Computed values

ordered Zr$_{0.75}$Ti$_{0.25}$N (Pm$\bar{3}$m, cubic), neutral missing N atom (v$_\text{N}$) (next to 2 Ti and 4 Zr), 32-atom cell, chemical potentials of the pure elements
functional: r²SCAN
ΔE$_f$: 3.5 eV

ZrSiC2 (Pmc21), (010) surface, 6.2 Å film
functional: GGA-PBEsol
theoretical VBM–CBM gap: 0.2 eV